DFT results

When a neutral Nb vacancy in ZrNbCo4 (space group F-43m) (24-atom cell, from the pure elements) is calculated with TM (remark: doubtful: it includes the strain energy of another functional's geometry), the defect formation energy is 1.8 eV.

We ran GGA-PBEsol on a neutral Ga vacancy (next to 3 Ga, 2 Pt and 4 Zr) in ZrPtGa2 (space group Pnma) (32-atom cell, from the pure elements) and found that its defect formation energy is 2.2 eV.

We ran MACE-MPA-0 (machine-learned potential) on a neutral Sb vacancy in AgSbS2 (space group P-1) (32-atom cell, from the pure elements) and found that its defect formation energy is 1.9 eV.

We ran GGA-PBEsol on a neutral vacant K site (Va_K) in KAuI4 (space group P21/c, No. 14) (24-atom cell, from the pure elements) and found that its defect formation energy is 3.6 eV.

When a neutral vacant Sn site (Va_Sn) (site 1 of 2) in SnSi6 (space group Cm, No. 8) (42-atom cell, Sn-rich) is calculated with r²SCAN (remark: doubtful: it includes the strain energy of another functional's geometry), the defect formation energy is 2.3 eV.

When a neutral vacant Hf site (Va_Hf) in Hf2RuSi2 (space group P4/mbm, No. 127) (30-atom cell, from the pure elements) is calculated with GGA-PBEsol, the defect formation energy is 3.9 eV.

When a neutral vacant Hf site (Va_Hf) in ordered Hf0.5Zr0.5AsS (space group C2, No. 5) (30-atom cell, from the pure elements) is calculated with PET-OMAD-S (machine-learned potential), the defect formation energy is 5.5 eV.

We ran r2SCAN+D3(BJ) on a neutral Te antisite on the Se site (Te_Se) (site 2 of 2) in Hf3Se2Te4 (space group P3m1, No. 156) (36-atom cell, from the pure elements) and found that its defect formation energy is 0.9 eV.